{"compound": "C14H10BrN3O3", "space_group": "#1", "method": "r²SCAN+rVV10 shifted to the HSE06 gap", "principal refractive index at 589 nm (axis inclined 48° to c)": 1.53, "principal refractive index at 589 nm (36° from a)": 2.03, "refractive index for 589 nm light polarised at an angle of 41° to the b-axis": 2.35}